Computed values

r2SCAN predicts that FeRh₄VZn₂ [P4/mmm] has an electric field gradient (EFG) V_zz at vanadium nuclei of 0.66 ×10²¹ V/m², a (V_xx − V_yy)/V_zz at the V site of 0.00, a magnitude of e²qQ/h at the V site of 0.831 MHz, a highest NQR transition frequency for V of 0.178 MHz, an electric field gradient (EFG) V_zz at iron nuclei of -0.04 ×10²¹ V/m² and a (V_xx − V_yy)/V_zz at the Fe site of 0.00.